| compound | functional | result |
|---|---|---|
| Si diffusion step under +1.5% strain at the rough interface of SiO2 on (001)-oriented silicon (O-Si⁴⁺-O route around site 8, Si-O-Si bridges at 128° and 133°) | r2SCAN (VASP, on a learned potential's structure) | E_form vs. the atom in crystalline Si 2.50 eV |
| +3.6%-strained Si(110)/SiO2 interface model A with P migrating across site 19 on the Si³⁺–O–Si⁴⁺ path (θ(Si–O–Si) = 143°) | HSE06 (VASP, on relaxed structures, test path: True) | diffusion barrier 0.91 eV |
| atomic oxygen on the Pd monolayer supported on Ru(0001) at a strain of +0.8% | HSE06 (VASP, free layers: 2, layers: 4) | O adsorption energy (θ = 1/2 → 1 ML) 1.55 eV |
| oxygen adsorbed on Ni(111) | r2SCAN (VASP, four layers) | E_ad of O at 1/4 ML coverage -2.59 eV; change in surface work function upon adsorption of 1/4 ML 0.94 eV |
| Sn_i in the a-Ti0.50Si0.50 layer of a contact to Si (site 1, coordination 4 Ti + 5 Si, sample 23) | HSE06 with spin–orbit coupling | segregation energy E_seg from the bulk -0.2 eV; change in n-type Schottky barrier height -0.236 eV |
| B replacing Ge on the amorphous side of the Ti0.50(Si,Ge)0.50/Si0.5Ge0.5 contact (site 24 of wide sample 6, 7-fold Ti coordination) | a tunnelling model on HSE06 with spin–orbit coupling | log₁₀[ρ_c/(Ω cm²)] -8.88 |
| amorphous Ti0.50(Si,Ge)0.50 contact to Si0.5Ge0.5 with Ga replacing Ge in the film (wide sample 4, site 11, neighbouring atoms 4 Ti, 2 Ge and 1 Si) | r2SCAN meta-GGA | dopant-induced volume change -0.112 Å³; post-dopant-removal residual energy 0.0011 eV; size of the volume change retained after the dopant is taken out 0.24 Å³ |
| Σ11(332) grain boundary in W with P at interstitial site 2 and F at interstitial site 3 | LDA (CP2K, on a learned potential's structure) | grain boundary specific resistivity 1.737 fΩ m² |
| Co Σ5(310) GB with interstitial P (site 2) and substitutional B (large-volume site) | r2SCAN meta-GGA | excess volume V_ex 0.840 Å; grain boundary specific resistivity 1.071 fΩ m² |
| insertion channel of the SiH(NH2) + H3Si-Br reaction | ωB97M-V (Psi4) | E_bind of the complex 10.49 kJ/mol |
| substitutional As on Si site 8 (7 Ti and 1 Si neighbors) in the film of the amorphous Ti0.50Si0.50/Si contact (sample 1) | r2SCAN (VASP, relaxed, cells: 2) | segregation energy E_seg from the bulk -1.17 eV; change in n-type Schottky barrier height 0.005 eV; dopant-induced volume change 2.37 Å³ |
| Ru (11-21) grain boundary with S at interstitial site 1 and O at interstitial site 3 | r2SCAN meta-GGA | excess volume V_ex 1.15 Å; grain boundary specific resistivity 1.036 fΩ m² |
| monolayer Pd/Pt(111) surface with oxygen adsorbed from 1000 L of O2 at 250 K | r2SCAN (VASP) | differential adsorption energy ΔE_diff of the last O adatoms -1.45 eV; average oxygen chemisorption energy -1.45 eV |
| a Σ19(331) grain boundary in Cu, second form, with O in hole 2 | r2SCAN (CP2K, on a learned potential's structure, mesh ang: 28, transmission mesh ang: 130) | grain boundary specific resistivity 0.692 fΩ m² |
| B for Si in the film (site 3, with 6 Ti and 1 Si as neighbours) at a contact of amorphous Ti0.50Si0.50 on Si, wide sample 8 | HSE06 with spin–orbit coupling | segregation energy E_seg from the bulk -0.42 eV; change in n-type Schottky barrier height 0.057 eV |
| Σ27(115) CSL boundary in copper with S substituted for the loosely packed Cu atom | PET-MAD (a learned potential) | E_seg per defect 0.0200 eV; grain boundary energy (GBE) 0.79 J m⁻²; excess volume V_ex 1.25 Å |
| substitutional Se on Ge site 3 of plane 3, with 3 Ge and 1 Si nearest neighbors, in sample 4 of an amorphous Ti0.62(Si,Ge)0.38 contact to Si0.5Ge0.5 | r2SCAN (our DFT code, on VASP's structure, k points: 4) | segregation energy E_seg from the bulk -1.17 eV; change in n-type Schottky barrier height -0.333 eV |
| chemisorbed oxygen on Ta/Hf(0001) capped with one monolayer of Hf | the mean of r2SCAN and BEEF-vdW | E_ad of O at 1/4 ML coverage -6.42 eV; energy change on swapping the surface and subsurface layers under oxygen 0.58 eV/atom |
| atomic oxygen on the Re monolayer supported on Mo(110) at a strain of +1% | the mean of r2SCAN and BEEF-vdW | O adsorption energy (θ = 1/2 → 1 ML) -2.70 eV; energy change on swapping the surface and subsurface layers under oxygen -0.28 eV/atom |
| insertion channel of the AlF + ClH2Si-F reaction | CCSD(T) (Psi4, jul-cc-pV(D+d)Z) | barrier to insertion 83.78 kJ/mol |
| Σ = 13 (134) CSL boundary in molybdenum with the expanded lattice site left vacant in a 2-fold cell | r2SCAN meta-GGA | excess volume V_ex 0.297 Å; grain boundary specific resistivity 0.874 fΩ m² |
| H-decorated Σ7(123) GB in W (interstitial position 2) | PET-MAD (a learned potential) | E_seg per defect -1.00 eV; grain boundary energy (GBE) 1.42 J m⁻²; excess volume V_ex 0.348 Å |
| substitutional S on Si site 1 (4 Ti and 1 Si neighbors) in the film of the amorphous Ti0.50Si0.50/Si contact (sample 1) | r2SCAN (VASP, relaxed, force limit: 0.015, k points: 4) | segregation energy E_seg from the bulk -2.67 eV; change in n-type Schottky barrier height 0.046 eV; dopant-induced volume change -0.818 Å³ |
| In substituting for Si in plane 3 (site 1, 4 Si neighbors) at the a-Ti0.50Si0.50/Si interface, sample 11 | HSE06 (VASP, unrelaxed, k points: 2, spin orbit: False) | segregation energy E_seg from the bulk -0.81 eV; change in n-type Schottky barrier height 0.333 eV |